Computed values

Calculations on one impact of a neutral 15 eV Ar atom on bare W(110) slab (θi = 0° from the normal, aim point 0.1 Å off the topmost W, impact parameter b = 0.10 Å (top W) and 1.48 Å (W, 2.1 Å deep), T_slab = 0 K, depth = 0 at the topmost host atom, positive downward) with r²SCAN molecular dynamics (remark: one trajectory, not a mean) yield a ΔE_pot(t = 1.3 fs) of -0.03 eV, a ΔE_pot(t = 8.9 fs) of -0.03 eV, a ΔE_pot(t = 16.6 fs) of 0.08 eV, a ΔE_pot(t = 24.3 fs) of 0.88 eV, a ΔE_pot(t = 34.8 fs) of 12.02 eV and a ΔE_pot(t = 36.4 fs) of 13.02 eV.

Calculations on one impact of a neutral 15 eV Ar atom on fluorinated monoclinic HfO2(-111), with 18.3 F per nm² (incident along the normal, aimed at a point 0.1 Å from the highest Hf atom, on a line that passes 0.54 Å from F 1.8 Å above the top and 0.10 Å from Hf at the top, slab at 0 K, depths below the host's highest atom, negative above it) with r²SCAN molecular dynamics (remark: the total energy wasn't well conserved; one trajectory, not a mean) yield a ΔE_pot(t = 64.2 fs) of 7.26 eV, a ΔE_pot(t = 92.9 fs) of 7.78 eV, a ΔE_pot(t = 119.9 fs) of 7.90 eV, a ΔE_pot(t = 140.9 fs) of 8.08 eV, a ΔE_pot(t = 182.9 fs) of 6.79 eV and a ΔE_pot(t = 203.9 fs) of 5.92 eV.

Calculations on one impact of a neutral 6.8 eV Xe atom on bare Pt(111) slab (incident axis tilted 45° from the surface normal, two top-layer Pt atoms 1.53 and 1.54 Å off axis, slab T = 0 K, depth from the top host atom (+ below, − above)) with r²SCAN molecular dynamics (remark: one trajectory, not a mean) yield a ΔE_pot(t = 393.9 fs) of 0.91 eV.

Calculations on the recoil ejection of SiCl from the surface of H-terminated Si(111) (initially one H per surface Si) with 2.6 H atoms per nm² replaced by Cl (SiCl with 3 Si-Si bonds to the surface given 9.603 eV of translational energy straight out along the normal, its Si starting 2.08 Å under the highest atom, single run in a 1.15 nm² cell at 0 K) with r²SCAN molecular dynamics yield a ΔE_pot(t = 9.69 fs) of 0.90 eV, a ΔE_pot(t = 20.19 fs) of 2.76 eV, a ΔE_pot(t = 33.98 fs) of 4.83 eV, a ΔE_pot(t = 49.37 fs) of 6.14 eV, a ΔE_pot(t = 69.17 fs) of 7.21 eV and a ΔE_pot(t = 93.37 fs) of 7.64 eV.

Calculations on one impact of a neutral 14 eV Ar atom on graphite(0001) surface (incident axis tilted 45° from the surface normal, two top-layer C atoms 1.26 and 0.43 Å off axis, slab T = 0 K, depth from the top host atom (+ below, − above)) with r²SCAN molecular dynamics (remark: one trajectory, not a mean) yield a ΔE_pot(t = 1.3 fs) of -0.03 eV, a ΔE_pot(t = 9.2 fs) of 0.08 eV, a ΔE_pot(t = 17.2 fs) of 0.75 eV, a ΔE_pot(t = 25.6 fs) of 2.77 eV, a ΔE_pot(t = 33.1 fs) of 4.43 eV and a ΔE_pot(t = 35.2 fs) of 4.59 eV.

With r²SCAN molecular dynamics, we obtain for the recoil ejection of O from the surface of α-quartz SiO2(0001) with 9.7 geminal silanols per nm² (PKA: O with 2 O–Si bonds to the surface, depth from topmost atom: 1.51 Å, E_PKA = 12.93 eV, direction: outward normal, cell: 1.44 nm², temperature: 0 K, one trajectory) a ΔE_pot(t = 4.45 fs) of 2.18 eV, a ΔE_pot(t = 9.51 fs) of 5.04 eV, a ΔE_pot(t = 15.72 fs) of 7.47 eV, a ΔE_pot(t = 22.21 fs) of 8.71 eV, a ΔE_pot(t = 31.15 fs) of 9.79 eV and a ΔE_pot(t = 43.15 fs) of 10.85 eV.

With r²SCAN molecular dynamics, we obtain for the recoil ejection of Cl from the surface of initially clean TiN(100) with 11.2 Cl atoms added per nm² (single recoil event of 3.312 eV, outermost Cl knocked outward at 0° to the surface normal, 1 Cl-Ti bond to the substrate, 0.71 nm² supercell at 0 K) (remark: the fragment may still share charge with the slab where its flight was stopped) a ΔE_pot(t = 14.25 fs) of 0.88 eV, a ΔE_pot(t = 27.6 fs) of 1.72 eV, a ΔE_pot(t = 47.24 fs) of 2.25 eV and a ΔE_pot(t = 72.51 fs) of 2.30 eV.

Calculations on the recoil ejection of Cu from the surface of bare Cu(110) slab (single trajectory, 4.723 eV recoil of the topmost Cu atom along the outward surface normal, 7 Cu–Cu bonds to the substrate, cell area 0.72 nm², T = 0 K) with r²SCAN molecular dynamics yield a ΔE_pot(t = 14.92 fs) of 0.52 eV, a ΔE_pot(t = 30.73 fs) of 1.39 eV, a ΔE_pot(t = 45.58 fs) of 2.13 eV, a ΔE_pot(t = 66.41 fs) of 2.92 eV, a ΔE_pot(t = 87.26 fs) of 3.48 eV and a ΔE_pot(t = 118.49 fs) of 4.00 eV.